With GGA-PBEsol, we obtain for Ti₅In₆ (No. 71) an E_form of -0.1 eV per atom.
With GGA-PBEsol, we obtain for RuCoAl₂ (No. 25) a D(E) averaged from about 0.4 eV below to about 0.4 eV above E_F of 0.629 states/eV per atom.
Calculations on the (101) face of Sc₃RhNi₂ (No. 123) (9.0 Å film) with GGA-PBEsol yield a surface energy of 2.0 J/m².
With SevenNet-l3i5 (machine-learned potential), we obtain for a neutral Sr vacancy in SrGeSe3 (C2/m) (30-atom cell, from the pure elements) an E_f of 4.7 eV.